{"compound": "amorphous In-Ga oxide (In:Ga = 1:5)", "system": "Ga atom (bonded to 5 O at 1.84 to 2.08 Å), defect-free, quenched sample 7", "method": "r2SCAN meta-GGA", "remark": "such values missed their lab check; a learned potential made the glass; the sign means little, as η is near 1", "quadrupole coupling C_Q of ⁷¹Ga [MHz]": -21.6, "field-gradient asymmetry η": 0.90}
{"compound": "a-GaZnO (Ga:Zn = 5:1)", "system": "Ga atom (bonded to 4 O at 1.82 to 1.88 Å), defect-free, quenched sample 4", "method": "HSE06 on r²SCAN geometries", "remark": "such values missed their lab check; a learned potential made the glass", "quadrupole coupling C_Q of ⁷¹Ga [MHz]": 14.5}
{"compound": "amorphous indium gallium zinc oxide with an atomic ratio of In:Ga:Zn = 1:4:1", "system": "Ga atom (bonded to 5 O; 3.24 Å from the defect) at an O vacancy holding one H (charge +1; as H on metal; the missing O was bonded to 1 In, 1 Ga and 1 Zn; nearest metals Ga at 1.9 Å, In at 2.1 Å, Zn at 2.2 Å, Ga at 3.5 Å and Zn at 3.6 Å)", "method": "LAK on r²SCAN geometries", "remark": "such values missed their lab check; a learned potential made the glass", "quadrupole coupling C_Q of ⁷¹Ga [MHz]": -10.9}
{"compound": "amorphous Ga-Zn oxide (Ga:Zn = 1:1)", "system": "Ga atom (bonded to 4 O; 2.65 Å from the defect) at interstitial H (charge +1; as a hydroxyl; nearest metals Zn at 2.2 Å, Zn at 2.5 Å, Ga at 2.7 Å, Zn at 2.7 Å and Ga at 2.8 Å)", "method": "LAK on r²SCAN geometries", "remark": "such values missed their lab check; a learned potential made the glass; includes a lasting rearrangement of the glass", "quadrupole coupling C_Q of ⁷¹Ga [MHz]": -24.8}